| formula | space group | case | functional | remark | result |
|---|---|---|---|---|---|
| Cu(111) (clean surface) | - | reaction HfCl4 → HfCl3* + Cl* at a full inhibitor layer of diethyl sulfide (bound by Et2S → C4H9S* + ½ H2; 2.7 per nm²), surface cell area 1.48 nm² | r²SCAN+rVV10 | not checked against measurements; a higher saddle may lie on the way; the inhibitors move aside, over an unknown barrier | transition-state energy (relative to the separated reactants) -0.85 eV; activation barrier (from the adsorbed state) 0.27 eV; shift of the transition-state energy by the inhibitor (inhibited less uninhibited surface, each at its best site) 0.26 eV |
| the reaction RhCl2* → RhCl* + Cl* on Rh(111) precovered with 15.9 Si per nm² | - | 1.01 nm² cell | RPBE//rev-vdW-DF2 | this method puts whole depositions too far uphill; a bond is so stretched that an adsorbate may be little more than its pieces | reaction energy (each species adsorbed separately) -0.06 eV |
| 4H-SiC | - | H at an interstitial site neighboring O at an interstitial site (H_i–O_i), 4H polytype, charge -1, Cs symmetry, local vibrational mode: the 2nd highest of 4 | RPBE at r²SCAN's lattice | the structure may be metastable in r2SCAN | harmonic wavenumber 1420 cm-1 |
| GaN | - | As-for-Ga substitution (As_Ga), ground-state configuration in each charge state | HSE06 hybrid DFT | not checked against measurements | lowest principal value of the elastic dipole (positive if it expands the crystal) (charge 0) 3.2 eV; middle principal value of the elastic dipole (positive if it expands the crystal) (charge 0) 3.2 eV; highest principal value of the elastic dipole (positive if it expands the crystal) (charge 0) 15.3 eV |
| Ru(0001) (clean surface) | - | reaction HfCl4 → HfCl3* + Cl* at a full inhibitor layer of iodoethane (bound by EtI → C2H4* + I* + ½ H2; 2.5 per nm²), less one molecule per cell,, surface cell area 1.57 nm² | r²SCAN+rVV10 | not checked against measurements | reaction energy (from the separated reactants to the adsorbed products) -2.73 eV |
| an isolated pair of neutral Pd and Hg atoms | - | lowest electronic state found, relative to the separate atoms | scalar-relativistic MP2 | not checked against measurements | interaction energy (0.9 Å apart) 470.4 eV; interaction energy (1 Å apart) 299.3 eV; interaction energy (1.1 Å apart) 194.0 eV; interaction energy (1.2 Å apart) 127.2 eV; interaction energy (1.3 Å apart) 83.06 eV; interaction energy (1.4 Å apart) 53.95 eV |
| amorphous InGaZnO4 of low density (5.53 g/cm³) | - | O atom (bonded to 2 Ga and 1 Zn at 1.82 to 2.01 Å), defect-free, quenched sample 7 | r2SCAN meta-GGA | such values missed their lab check; a learned potential made the glass | quadrupole coupling C_Q of ¹⁷O 5.75 MHz; field-gradient asymmetry η 0.56 |
| (100)-oriented RhSi surface | Pnma, #62 | outer planes as cut: Si/Si/Rh/Rh at depths of 0.0/0.7/1.7/1.8 Å, axes: 5.6 × 3.1 × 6.4 Å | r²SCAN+rVV10//rev-vdW-DF2 | not checked against measurements | work function 5.04 eV |
| AlMe2(OiPr) adsorbed on TiN(111), with a full layer of O in the places of the next N, and H on one O in three | - | adsorbed as the whole molecule, 1.08 per square nanometre | r²SCAN+rVV10 | an idealized termination; at best metastable, as a reacted form is lower in r2SCAN+rVV10 | shortest nonbonded distance from adsorbate C to surface H 2.16 Å |
| a-InGaZnO (In:Ga:Zn = 2:1:3) | - | H atom (neighbours Zn at 1.59 Å (which has 3 O), Zn at 1.84 Å (4 O); nearest O at 2.75 and 2.89 Å) at an O vacancy holding one H (charge +1; as H on metal; the missing O was bonded to 1 In and 2 Zn; nearest metals Zn at 2.0 Å, Zn at 2.2 Å, In at 2.5 Å, Zn at 3.0 Å and In at 3.1 Å) | LAK on r²SCAN geometries | such values missed their lab check, which had only other elements; a learned potential made the glass | quadrupole coupling C_Q of ²H 0.062 MHz; field-gradient asymmetry η 0.39 |
| HfCp(NMe2)3 adsorbed on hydroxylated monoclinic HfO2(-111), with 2.3 terminal OH and 2.3 bridging OH per nm² | - | adsorbed as the whole molecule, 0.76 per square nanometre | r²SCAN+rVV10 | - | net Bader charge on the adsorbate 0.10 e; vacuum level shift on adsorption -1.03 eV |
| surface step NH3* + Cl* → NH2* + HCl* on an Mo(110) slab carrying 8.9 preadsorbed Cl atoms per nm² | - | supercell area of 1.12 nm² | optB88-vdW//rev-vdW-DF2 | not checked against measurements; the layer rearranges into a higher form than its reference, and a lower one may exist | reaction energy (each species adsorbed separately) 0.61 eV |